Calculated properties

Formula	Space group	Functional	Elastic Debye temperature [K]
Sc2ZrN3	Immm	HSE06	844.4